DFT results

amorphous InGaZnO4, O atom (bonded to 3 In and 1 Zn; 2.37 Å from the defect) at interstitial H (charge -1; as H on metal; nearest metals Zn at 1.8 Å, In at 1.8 Å, In at 2.6 Å, In at 3.2 Å and Ga at 3.3 Å) / r2SCAN meta-GGA (remark: not checked against measurements; a learned potential made the glass; usually not the lowest form at this charge; includes a lasting rearrangement of the glass; without the cell's charged background, about 0.2 eV higher per unit of positive charge; with the core hole its sign may differ) / initial-state contribution to the O 1s binding energy shift from the average over O atoms in the defect-free film: -0.16 eV / defect-induced initial-state shift in the O 1s binding energy of the same atom: 0.01 eV